{"compound": "Cd2MgS3", "space_group": "Cc", "method": "GGA-PBEsol", "calculated band gap [eV]": 1.72}